compound & symmetry & method & hyperbolic window width ΔE [eV] & CIELAB chroma & perceptual lightness L* & color coordinate a* & CIELAB yellow-blue coordinate b* & lowest plasma energy ħω_p over all polarisations [eV] \\
\hline
CaTl$_{2}$Pb & P3$_{1}$21, trigonal & DFT (r2SCAN) & 0.00 & 2 & 92 & 0.00 & 2 & 5.13 \\
Ca$_{2}$Mg$_{2}$Hg & I4/mmm, tetragonal & DFT (r2SCAN) & 0.00 & 6 & 91 & -2 & 6 & 5.34 \\
PtBi2 & Fm-3m & r2SCAN+rVV10 & 0.00 & 3 & 75 & -2 & -2 & 5.90 \\
Y$_{2}$PtCu & Fm-3m, cubic & DFT (r2SCAN) & 0.00 & 17 & 67 & 11 & 13 & 5.28 \\
RhAu$_{3}$Sn$_{4}$ & P-3m1, trigonal & r2SCAN+rVV10 & 0.00 & 5 & 86 & -1 & 5 & 4.87 \\
TaSeS & P2$_{1}$/m, monoclinic & DFT (r2SCAN) & 0.24 & 27 & 68 & 5 & 26 & 1.29 \\
TlTe$_{3}$ & Cmcm, orthorhombic & r2SCAN+rVV10 & 2.43 & 9 & 87 & -3 & 9 & 0.34 \\
PtInGa & F-43m, cubic & DFT (r2SCAN) & 0.00 & 31 & 85 & 3 & 31 & 8.06 \\
TaPd2 & Immm & DFT (r2SCAN) & 0.00 & 1 & 76 & 1 & 0.00 & 3.81 \\
YNiP & P63/mmc & DFT (r2SCAN) & 0.00 & 10 & 68 & 7 & 7 & 2.90 \\
Li$_{2}$Sc$_{2}$Zr$_{2}$Pt$_{5}$ & I4/mmm, tetragonal & DFT (r2SCAN) & 0.00 & 15 & 71 & 5 & 15 & 1.95 \\
SrPdIn2 & Cmcm & DFT (r2SCAN) & 0.00 & 2 & 77 & -2 & -1 & 3.86 \\
Cu2Au2Sn5 & R3m & r2SCAN+rVV10 & 0.00 & 2 & 92 & -2 & -1 & 7.10 \\
SrZnIn & P6$_{3}$/mmc, hexagonal & DFT (r2SCAN) & 0.00 & 24 & 80 & 2 & 24 & 3.97 \\
Th$_{2}$Se$_{4}$SCl & Pmm2, orthorhombic & r2SCAN+rVV10 & 1.84 & 10 & 63 & 4 & 9 & 0.09 \\
LuMgRh$_{2}$ & Fm-3m, cubic & r2SCAN+rVV10 & 0.00 & 1 & 76 & 1 & 1 & 5.67 \\
BaTl$_{6}$Bi & Fm-3m, cubic & r2SCAN+rVV10 & 0.00 & 3 & 88 & 2 & -2 & 4.63 \\
SrMgGa3 & I-4m2 & DFT (r2SCAN) & 0.00 & 1 & 81 & -1 & 0.00 & 3.51 \\
Pd2SbTe & P-6m2 & DFT (r2SCAN) & 0.00 & 4 & 85 & 2 & 4 & 5.33 \\
TiPd$_{2}$ & Immm, orthorhombic & DFT (r2SCAN) & 0.00 & 4 & 76 & -3 & -3 & 3.73 \\
MgGa$_{3}$Ge & P4/nmm, tetragonal & DFT (r2SCAN) & 0.18 & 1 & 92 & 0.00 & -1 & 3.45 \\
Y$_{2}$PtAg & Fm-3m, cubic & DFT (r2SCAN) & 0.00 & 20 & 65 & 15 & 12 & 5.22 \\
PdZnAs & F-43m, cubic & DFT (r2SCAN) & 0.00 & 6 & 70 & 2 & -6 & 6.44 \\
Pd5As & C2/m & DFT (r2SCAN) & 0.00 & 5 & 82 & 0.00 & 5 & 3.38 \\
W$_{4}$TcSiB$_{2}$ & I4/mcm, tetragonal & DFT (r2SCAN) & 0.00 & 14 & 83 & 5 & 13 & 4.55 \\
NiGaAl & F-43m, cubic & DFT (r2SCAN) & 0.00 & 16 & 76 & 12 & 12 & 8.31 \\
BaCu2Si2 & I4/mmm & DFT (r2SCAN) & 0.00 & 3 & 69 & 3 & 1 & 5.02 \\
Rb3Au7 & Cmmm & r2SCAN+rVV10 & 0.15 & 10 & 67 & 1 & -10 & 2.55 \\
CaInAl & P6$_{3}$mc, hexagonal & DFT (r2SCAN) & 0.00 & 5 & 85 & 1 & 5 & 1.63 \\
PtAlSi & Pnma & DFT (r2SCAN) & 0.00 & 30 & 69 & 24 & 19 & 5.57 \\
CaRh$_{2}$P$_{2}$ & I4/mmm, tetragonal & DFT (r2SCAN) & 0.00 & 7 & 75 & 2 & 7 & 2.45 \\
Li$_{7}$Pt$_{4}$SnSb$_{3}$ & R3m, rhombohedral & DFT (r2SCAN) & 0.00 & 55 & 82 & 7 & 54 & 5.32 \\